Simulation summary

rev-vdW-DF2 gives interstitial nitrogen just below the rhodium (100) surface (1.7 × 10¹⁴ N atoms/cm², most stable position down to a depth of 2.15 Å) (remark: this method missed its lab check on pure metals) an absorption energy (N taken from gaseous NH3 minus 3/2 H2, negative if exothermic) of 1.83 eV and an energy relative to N on the surface of 1.58 eV.